Calculated properties

Formula; Case; Functional; Remark; Result
the gas-phase dissociative ionization e⁻ + CF3OCH3 → CF3 + OCH3⁺ (rearranged) + 2 e⁻; parent molecule: methyl trifluoromethyl ether; ωB97M-V//ωB97X-D3(BJ); -; thermodynamic threshold energy at 0 K 11.64 eV
gas-phase dissociative ionization e⁻ + SiEt(OMe)3 → Si(OMe)3 + C2H5⁺ + 2 e⁻; -; B2GP-PLYP-D3(BJ)//ωB97X-D3(BJ); not checked against measurements; thermodynamic threshold energy at 0 K 11.97 eV
pristine iridium (111) substrate; intact adsorbed RuCp2, surface coverage 0.98 nm⁻²; r2SCAN on r2SCAN+rVV10 geometries; "partly dissociated, with a bond stretched by over 18%; at best metastable, as a reacted form is lower"; work function Φ of the adsorbate/substrate system 3.85 eV
free-OH-terminated a-SiO2 with 4.1 HCl/nm² adsorbed (rearranged structure); lateral cell area of 1.45 nm²; r2SCAN+rVV10; "a rebuilt layer, which a real surface needn't reach; from a provisional projection; one patch of a glass that a learned potential made"; "mean ICOHP per Cl–Si bond, added Cl with 1 Si neighbours -8.05 eV; mean ICOBI per Cl–Si bond, added Cl with 1 Si neighbours 0.90"